DFT results

r2SCAN+rVV10 gives the reaction O-H* + HfCl4 → O-HfCl3* + HCl (first ligand exchange) on hydroxylated monoclinic HfO2(-111), with 2.3 terminal OH, 2.3 bridging OH and 2.3 H2O per nm² (1.31 nm² cell) (remark: other bonds change too) a top of the slab's occupied states referenced to vacuum after the step once any gaseous product has left of -7.49 eV, a vacuum-referenced LUMO level of the slab after the step and desorption of any gaseous product of -2.83 eV and an outward dipole of the supercell after the reaction and removal of any gaseous by-product, minus that of the pre-reaction surface of -0.67 e Å.

rev-vdW-DF2 gives Ru(CH3C(CH)CHC(CH2)CH3) adsorbed on Ru(10-15) precovered with 13.3 O per nm² (supercell area of 1.35 nm²) (remark: this method missed its lab check on clean surfaces; the layer rearranges into a higher form than its reference, and a lower one may exist; the search may have missed a lower arrangement of the layer; it binds differently on the clean surface) an adsorption energy penalty vs. the clean surface (positive = weaker binding) of 3.04 eV.

r2SCAN-D4//ωB97X-D3(BJ) predicts that the gas-phase dissociative ionization e⁻ + P(NH2)(NHtBu)2 → P(NHtBu)2⁺ + NH2 + 2 e⁻ (remark: not checked against measurements) has a thermochemical reaction threshold ΔE(0 K) of 8.37 eV.

r2SCAN+rVV10 predicts that a shorted capacitor of polar (Pca21) Hf0.5Zr0.5O2 (001) between N-ended TiN(111) electrodes (10 cation planes thick, ordered alloy, rock-salt TiN strained to fit the film, abrupt single-domain model, polarization counted from cubic fluorite, planes counted from the interface that the polarization points away from) (remark: not checked against measurements; an electrode reconstructed) has an out-of-plane polar displacement of cations relative to anions in cation layer 8 of 0.37 Å and an out-of-plane polar displacement of cations relative to anions in cation layer 9 of 0.38 Å.

ωB97M-V/C-PCM//B3LYP-D4 predicts that Si-O scission by HF(aq) in SiF3-OTi(OH)3 (Ti silicate cluster) (3 additional explicit H₂O, etchant at 1 mol L⁻¹, associative reaction path) (remark: this method missed its lab check; the change with temperature is unreliable; the metal has fewer neighbors than in many solids, so may react far more easily than its film; the metal may hold too few waters; forms with a further bridge, which can be much lower, were left out) has a log10 of the per-bond transition state theory rate in s⁻¹ at 80 °C in 1 M etchant of 4.4.

DFT-r2SCAN predicts that an added nitrogen atom in amorphous W64B20N16 (in one cell, at the highest saddle of the easiest endless path, with nearby atoms B 1.47, B 1.48, W 2.13, W 2.14, W 2.31 Å away, without zero-point energy) (remark: not checked against measurements; exchange with the host's own atoms wasn't searched, and may be easier; for H in metallic glasses such barriers are mostly above the measured ones; a learned potential made the glass) has a permeability activation energy EΦ per atom referenced to N2(g) of 1.47 eV and an activation barrier for diffusion of 2.28 eV.

harmonic transition-state theory on r2SCAN+rVV10//rev-vdW-DF2 gives the dissociation of adsorbed SiF3N(CH3)2 into adsorbed N(CH3)2 and SiF3 on the Si-terminated Mo5Si3(110) surface (remark: the same calculation in rev-vdW-DF2 missed its lab check on barriers; DFT didn't follow the whole path) a log10 of the forward rate coefficient in s⁻¹ at 200 °C of 7.7, a log10 of the forward rate coefficient in s⁻¹ at 300 °C of 8.3, a log10 of the forward rate coefficient in s⁻¹ at 400 °C of 8.7, a log10 of the reverse rate constant in s⁻¹ at 300 °C, per site at unit coverages of 0.2 and a log₁₀ of the surface reaction probability per collision from the gas phase at 300 °C of -4.1.

r2SCAN with semicore states gives a Zn atom (bonded to 4 O at 1.87 to 2.45 Å) in amorphous Ga-Zn-O with Ga:Zn = 1:2 (quenched sample no. 5, free of defects) (remark: such values missed their lab check; a learned potential made the glass) a ⁶⁷Zn NMR quadrupolar coupling parameter C_Q of 49.8 MHz.